When the (Ga(Hf) + H(i)) complex in HfZrO4 (hafnium zirconate) (Pc, No. 7) (polar orthorhombic phase, Hf and Zr in alternate (001) planes, charge -1, spin 1/2, about C1 symmetry, nucleus: Zr with 7 O at 2.03 to 2.28 Å, 3.28 Å from the atom with the most spin) is calculated with PBEsol on HSE06 geometries (remark: this charge is never the stable one), the quadrupole coupling eQVzz/h of ⁹¹Zr is -23.0 MHz and the net spin on the atom (in its Voronoi cell) is 0.005 electrons.

When dissociative ionization of gaseous NbCl5(AsH3) by electron impact to give NbCl5 + AsH3⁺ + 2 e⁻ is calculated with CCSD(T)//ωB97X-D3(BJ) (remark: not checked against measurements), the thermochemical threshold energy at 0 K is 10.13 eV.

When S on Ge's site next to a vacancy of Ge in diamond-cubic Ge (Fd-3m) (in its lowest form at each charge) is calculated with DD-r2SCAN (remark: the spin is unsure; one charge would lose its carrier to a band), the transition level above valence band (+1/0) is -0.01 eV, the pressure coefficient of the transition level's height above the valence band (+1/0) is -5 meV/GPa and the pressure coefficient of the transition level's depth below the conduction band (+1/0) is 54 meV/GPa.

We ran TASK on r2SCAN geometries on MgZnO2 (Pmc21) with 12.5% of the Mg sites occupied by Si (2.6×10²¹ cm⁻³) (ordered alloy phase, periodic dopants in the neutral charge state, undoped r2SCAN lattice vectors, spin-orbit effects omitted) (remark: not checked against measurements) and found that its shift of the valence band edge on doping (aligned at the host's cores) is -0.187 eV, its spectral weight kept by the valence band edge is 79 %, its share of the valence band edge on Si is 0.2 %, its shift of the conduction band edge on doping (aligned at the host's cores) is -0.584 eV, its spectral weight kept by the conduction band edge is 94 % and its share of the conduction band edge on Si is 2.2 %.

When O-site vacancy in amorphous quaternary In–Ga–Sn–O, In:Ga:Sn = 4:1:1 (average over sites) is calculated with DD-PBE0 (remark: a learned potential made the glass; not checked against measurements), the lowest single-hop barrier (charge +2, the vacancy moves) is 0.72 eV.

We ran transition-state theory on r2SCAN+rVV10 on the reaction Si-O + CH3OH → Si-OCH3 + H-O of one molecule with one Si-O bond in amorphous Si2N2O (at one 1.64 Å bond picked as typical, with the attacked Si bonded to 1 O and 3 N, and the leaving O to 2 Si at an angle of 114° to the bond) (remark: not checked against measurements; a learned potential made the glass; other bonds change too; may be several orders of magnitude too high; the attacked bond doesn't fully break; a higher saddle may lie on the way; no tunnelling or back reaction) and found that its log10 of the rate per bond in s⁻¹ (in equilibrium with the gas at 1 bar, 25 °C) is -53.0.

We ran RPBE ΔSCF on r2SCAN+rVV10 geometries on an N atom (in C2H6N; bonded to 2 C, and to Ti of the surface) of the adsorbed product of the step ZrCp(NMe2)3 → Zr(C5H5)(NMe2)2* + NMe2* on bare TiN(100) (coverage 0.86 per nm²) (remark: its lab check passed, but had no case like this; the program warned about the relaxation's electronic state; the product may have lower forms; the hole is probably overscreened in this small cell) and found that its core-level N 1s binding energy (from the Fermi level, calibrated to one measured line) is 397.91 eV and its core-level N 1s binding-energy shift (relative to the substrate's own line) is 0.69 eV.

When an Au(i) center in ScAl7N8 (Cm, No. 8) (alloy with ordered site occupancies) is calculated with r2SCAN with HSE06 band edges (remark: a lower state may be missing; spin-orbit coupling matters here, and is left out; less sure for a partly filled d or f shell; the host's gap may be too narrow), the transition level above valence band (+1/-1) is 3.94 eV and the transition level below conduction band (+1/-1) is 1.41 eV.

When the 8-formula-unit perovskite SrHfO3 cell containing 2 Na in place of Sr and 1 vacant O site (most stable of the arrangements considered, mechanically free, symmetry Pm, pseudocubic a, b, c from shortest to longest) is calculated with DFT (LDA) (remark: the same calculation in PBEsol on the r2SCAN+rVV10 structure missed its lab check), the optical permittivity along a is 4.33, the optical permittivity along b is 4.33 and the optical permittivity along c is 4.26.

When Au migration by the interstitial mechanism in zinc-blende InP (F-43m) (path: the lowest for long-range travel, charge +1) is calculated with DFT (r2SCAN) (remark: a rival form or path lies close; this method missed its lab check), the migration barrier at a hydrostatic volume change of -1.5% is 0.656 eV, the migration barrier at a hydrostatic volume change of +1.5% is 0.681 eV, the migration barrier at -2% biaxial strain in the (001) plane in the most favourable orientation is 0.611 eV, the migration barrier at +2% biaxial strain in the (001) plane in the most favourable orientation is 0.627 eV, the migration barrier at -1% strain under uniaxial stress along [110] in the most favourable orientation is 0.650 eV and the migration barrier at +1% strain under uniaxial stress along [110] in the most favourable orientation is 0.648 eV.

We ran r2SCAN+rVV10 on the CO/TaC(100) adsorption system with a bare substrate (intact molecule, surface coverage 0.78 nm^-2) and found that its net Bader charge on the adsorbate is -0.28 e and its work function change on adsorption is 0.15 eV.

When a Zn atom (bonded to 4 O at 1.86 to 2.04 Å) in a-GaZnO (Ga:Zn = 2:1) (pristine, quenched model 6) is calculated with LAK on r2SCAN geometries (remark: such values missed their lab check; a learned potential made the glass), the quadrupole coupling C_Q of ⁶⁷Zn is 23.6 MHz.

We ran r2SCAN on HSE06 geometries on a vanadium-for-Si substitution in 3C-carborundum (F-43m, No. 216) (3C polytype, charge -1, spin 1, about Td symmetry, nucleus: V with 4 C at 2.02 Å, part of the defect and with the most spin) (remark: not checked against measurements) and found that its quadrupole coupling eQVzz/h of ⁵¹V is 0.00 MHz.

When Zn_Cu in a-Cu50Zr50 (average over sites) is calculated with DFT (r2SCAN) (remark: not checked against measurements; a learned potential made the glass; only 1 site gave a value; sites were chosen for an easy hop of the host's atom), the binding energy to a neighbouring Cu vacancy (positive if they attract) is -0.02 eV.

We ran DFT (PBEsol) on antipolar orthorhombic Pbca Hf0.5Zr0.5O2 with cation fractions of 6.25% scandium and 3.12% tungsten (fully relaxed, single Zr15Hf14Sc2WO64 SQS) (remark: not checked against measurements) and found that its shortest edge of the pseudocubic cell is 4.997 Å, its middle edge of the pseudocubic cell is 5.053 Å and its longest edge of the pseudocubic cell is 5.223 Å.

We ran r2SCAN+rVV10 on the reaction Sr-O + HCl → Sr-Cl + H-O of one molecule with one Sr-O bond in glassy SrTiO3 (at one 2.66 Å bond picked for a low transition state, with the attacked Sr bonded to 7 O, and the leaving O to 1 Ti and 3 Sr at angles of 81°, 107° and 136° to the bond, before the molecule comes) (remark: a learned potential made the glass) and found that its Bader charge of the attacked Sr is 1.60 e and its Bader charge of the leaving O is -1.29 e.